Computed values

Calculations on Sr/Ti co-doped rocksalt AlN with 8.33% Sr and 8.33% Ti on the cation sites (no applied stress, one SQS realization with cell contents Al40Sr4Ti4N48) with HSE06 on r2SCAN+rVV10 geometries (remark: this method missed its lab check) yield a calculated band gap Eg (counting any defect levels) of 2.68 eV.